Dy(IO₃)₃·2H₂O (P1̄, triclinic)
functional: r2SCAN+rVV10
per-atom electron population of the occupied Dy(5d) states: 1.2
mean energy of the filled dysprosium 5d states measured from the valence band edge: -3.31 eV
per-atom electron population of the occupied H(1s) states: 0.4
mean energy of the filled hydrogen 1s states measured from the valence band edge: -6.56 eV
per-atom electron population of the occupied I(5p) states: 2.2
mean energy of the filled iodine 5p states measured from the valence band edge: -4.92 eV

Cs₂GaNpBr₆ (C2/m, monoclinic)
functional: r2SCAN+U
per-atom electron population of the occupied Cs(5p) states: 6.0
mean energy of the filled cesium 5p states measured from the valence band edge: -8.28 eV
per-atom electron population of the occupied Ga(4s) states: 1.9
mean energy of the filled gallium 4s states measured from the valence band edge: -3.50 eV
per-atom electron population of the occupied Ga(4p) states: 0.9
per-atom electron population of the occupied Np(6d) states: 1.8

Mn₃Pt₅ (Cmmm, orthorhombic)
functional: r²SCAN
ρ × λ (worst axis): 17.4 ×10⁻¹⁶ Ω m²
spin polarisation of the current: 30 %

Fe2Te3S (Pm)
functional: HSE06
calculated band gap: 0.0 eV

CsBaAsSe4 (P21/m)
functional: r2SCAN with spin–orbit coupling
spin-orbit-induced spin splitting in the valence band: 0.00 meV
valence-band spin-splitting coefficient α: 0.00 eV Å
spin-splitting energy ΔE (CB): 0.00 meV
spin-splitting strength α in the conduction band: 0.00 eV Å

ErFe₄Ge₂ (P4₂/mnm, tetragonal)
functional: r²SCAN
remark: 4f levels left out
calculated band gap: 0.0 eV

Tl₂DyBiSe₄ (P2/m, monoclinic)
functional: r2SCAN+rVV10
V/N: 29 A^3/atom

Ag5Au5Sn2 (C2/m), 119Sn Mössbauer spectrum
functional: r²SCAN
Sn isomer shift δ (vs. CaSnO₃ or SnO₂): 2.16 mm/s